Calculated properties

[DFT (r2SCAN)] CoPdAl₂ (P4/mmm): distance between the nearest cobalt and aluminum atoms = 2.48 Å, distance between the nearest palladium and aluminum atoms = 2.64 Å
[r²SCAN+U] K₂CrH₂F₈ (P2₁/c): distance between the nearest hydrogen and fluorine atoms = 0.97 Å, distance between the nearest chromium and fluorine atoms = 1.80 Å, distance between the nearest potassium and fluorine atoms = 2.69 Å
[DFT (r2SCAN)] Ti₃NiRh₂ (P4/mmm): distance between the nearest titanium and nickel atoms = 2.59 Å, distance between the nearest titanium and rhodium atoms = 2.68 Å
[DFT (r2SCAN)] La₂Cu₄AlSn₃ (P4̄m2): distance between the nearest copper and tin atoms = 2.58 Å, distance between the nearest copper and aluminum atoms = 2.59 Å, distance between the nearest lanthanum and tin atoms = 3.35 Å
[DFT (r2SCAN)] Rb₃KOs₂O₈ (P3̄m1): distance between the nearest osmium and oxygen atoms = 1.77 Å, distance between the nearest potassium and oxygen atoms = 2.61 Å, distance between the nearest rubidium and oxygen atoms = 2.69 Å
[DFT (r2SCAN)] CuH4P2O6 (P21/c): distance between the nearest hydrogen and oxygen atoms = 1.00 Å, distance between the nearest hydrogen and phosphorus atoms = 1.39 Å, distance between the nearest phosphorus and oxygen atoms = 1.51 Å, distance between the nearest copper and oxygen atoms = 1.92 Å
[r²SCAN+rVV10] Ba₂InSbTe₅ (Cmc2₁): distance between the nearest indium and tellurium atoms = 2.76 Å, distance between the nearest antimony and tellurium atoms = 2.85 Å, distance between the nearest barium and tellurium atoms = 3.47 Å
[r²SCAN+rVV10] C15H7N3S2 (P21/m): distance between the nearest carbon and hydrogen atoms = 1.08 Å, distance between the nearest carbon and nitrogen atoms = 1.16 Å, minimum C–C interatomic distance = 1.34 Å, distance between the nearest carbon and sulfur atoms = 1.71 Å
[DFT (r2SCAN)] PdAuSn₂ (P3̄m1): distance between the nearest palladium and tin atoms = 2.75 Å, distance between the nearest palladium and gold atoms = 2.82 Å
[DFT (r2SCAN)] Mg₃MnCo₈ (R3m): minimum Co–Co interatomic distance = 2.38 Å, distance between the nearest magnesium and cobalt atoms = 2.76 Å, distance between the nearest manganese and cobalt atoms = 2.76 Å
[DFT (r2SCAN)] Co₂RuAl₃ (P4/mmm): distance between the nearest cobalt and aluminum atoms = 2.47 Å, distance between the nearest ruthenium and aluminum atoms = 2.54 Å
[r²SCAN+rVV10] C15H10BBrF2N2 (P-1): distance between the nearest carbon and hydrogen atoms = 1.08 Å, distance between the nearest carbon and nitrogen atoms = 1.34 Å, minimum C–C interatomic distance = 1.38 Å, distance between the nearest boron and fluorine atoms = 1.39 Å, distance between the nearest carbon and bromine atoms = 1.90 Å